DFT results

Calculations on an O atom (bonded to 2 In and 1 Ga; to 3 In and 1 Ga without the defect; 1.61 Å from the defect) at interstitial H (charge -1; as a hydroxyl; nearest metals Ga at 2.6 Å, In at 2.6 Å, In at 2.6 Å, In at 2.7 Å and In at 3.2 Å) in amorphous indium-gallium oxide (1:1 In:Ga) with HSE06 on r²SCAN geometries (remark: such values missed their lab check; a learned potential made the glass; it may ionize in a larger cell; metals trap two of the electrons, and in HSE06 such forms are almost never as stable as charge +1) yield a ¹⁷O C_Q of 3.72 MHz. Calculations on an O atom (bonded to 2 In and 2 Zn; 2.82 Å from the defect) at interstitial H (charge -1; as H on metal; nearest metals Zn at 1.7 Å, Zn at 1.7 Å, Zn at 1.8 Å, Zn at 2.8 Å and In at 3.2 Å) in amorphous indium-zinc oxide (1:2 In:Zn) with LAK on r²SCAN geometries (remark: such values missed their lab check; a learned potential made the glass; it may ionize in a larger cell; usually not the lowest form at this charge) yield a ¹⁷O C_Q of 1.64 MHz.